Simulation summary

Within r2SCAN + T-matrix and Boltzmann transport, an O dopant on a C site (O(C)) in 3C-SiC (q = +2, defect density 1×10²⁰ cm⁻³, RTA at 300 K, without phonon-carrier scattering) (remark: this method missed its lab check on dopants that give free carriers; the defect's scattering is probably a little low; may not be converged in the phonon mesh) is found to have a phonon frequency at 50% thermal conductivity accumulation of 3.3 THz and a MFP below which phonons contribute 50% of the lattice thermal conductivity of 1000 nm.